Computed values

When InRuSn4 in I4/mcm, tetragonal is calculated with SevenNet-l3i5 (machine-learned potential), the formation enthalpy is -0.05 eV atom⁻¹.